{"compound": "Sc3Ru2NiSn3", "space_group": "P-62m", "system": "(10-10) surface, 12.8 Å film", "method": "PET-OMat-S (machine-learned potential)", "E_surf [J/m2]": 1.39}
{"compound": "TiVW", "space_group": "P4/nmm", "system": "(100) surface, 9.3 Å film", "method": "DFT (PBEsol)", "E_surf [J/m2]": 2.70}
{"compound": "YAl(001) surface", "space_group": "Cmcm, #63", "system": "6.6 Å film", "method": "DFT-LDA", "remark": "doubtful: it includes the strain energy of another functional's geometry", "E_surf [J/m2]": 1.31}
{"compound": "cubic samarium dihydride(111) surface", "system": "9.4 Å film", "method": "DFT (PBEsol)", "E_surf [J/m2]": 0.66}
{"compound": "Ba2HgAsBi(100) surface", "space_group": "Cmc21, #36", "system": "4.8 Å film", "method": "r2SCAN meta-GGA", "E_surf [J/m2]": 0.54}
{"compound": "CsPbTlBr6(11-20) surface", "space_group": "P312, #149", "system": "11.3 Å film", "method": "r2SCAN meta-GGA", "E_surf [J/m2]": 0.10}
{"compound": "BeCd4Te5(100) surface", "space_group": "Imm2, #44", "system": "4.4 Å film", "method": "DFT (PBEsol)", "E_surf [J/m2]": 0.24}
{"compound": "BaAu2GaAl(100) surface", "space_group": "P4/nmm, #129", "system": "9.2 Å film", "method": "HISS", "remark": "doubtful: it includes the strain energy of another functional's geometry", "E_surf [J/m2]": 0.77}
{"compound": "Pb2SeTe(010) surface", "space_group": "C2/m, #12", "system": "11.1 Å film", "method": "DFT (PBEsol)", "E_surf [J/m2]": 0.43}
{"compound": "Ti4CoPd", "space_group": "P4/mmm", "system": "(110) surface, 8.5 Å film", "method": "r2SCAN meta-GGA", "E_surf [J/m2]": 2.08}
{"compound": "Ca3ZnAl3Ge2(10-10) surface", "space_group": "P-62m, #189", "system": "6.0 Å film", "method": "r2SCAN+SOC", "remark": "doubtful: it includes the strain energy of another functional's geometry", "E_surf [J/m2]": 1.07}
{"compound": "LaPbSbO6(11-20) surface", "space_group": "P312, #149", "system": "10.9 Å film", "method": "WC", "remark": "doubtful: it includes the strain energy of another functional's geometry", "E_surf [J/m2]": 1.06}